Simulation summary

transition state in the aqueous cleavage of the Ge-Te bond of GeH2(OH)-TeGeH3 (a cluster model of GeTe) by HCl, 3 further explicit waters, etchant at 1 mol/L, its parts already together, direct path with no adduct; at this point: Ge-Cl forms and Ge-Te breaks | B3LYP-D4/C-PCM | Ge–Te distance to the leaving group: 3.048 Å | magnitude of the imaginary vibrational frequency: 37 cm⁻¹ | r(Ge–Cl, forming): 2.356 Å | ∠(forming bond, bond to LG): 176 °